Simulation summary

S on Mo's site in free-standing monolayer MoS2 (2H) under 2% biaxial compression; rev-vdW-DF2; lowest-energy charge state for a mid-gap Fermi level 0.00 e
free-standing 2H-WSe<sub>2</sub> monolayer with Se at the W site; dielectric-dependent range-separated hybrid r²SCAN; lowest-energy charge state for a mid-gap Fermi level 0.00 e; most positive stable charge state 1 e; lowest stable charge state -1 e
intralayer W interstitial in freestanding monolayer 2H-WS<sub>2</sub> under 4% biaxial tensile strain; rev-vdW-DF2; lowest-energy charge state for a mid-gap Fermi level 0.00 e
Bi adatom on a freestanding h-BN monolayer; rev-vdW-DF2; lowest-energy charge state for a mid-gap Fermi level 0.00 e
free-standing 2H-MoTe<sub>2</sub> monolayer with Ta at the Mo site; rev-vdW-DF2; lowest-energy charge state for a mid-gap Fermi level -1 e
an adatom of In on free-standing monolayer 1T-PtSe2; rev-vdW-DF2; lowest-energy charge state for a mid-gap Fermi level 1 e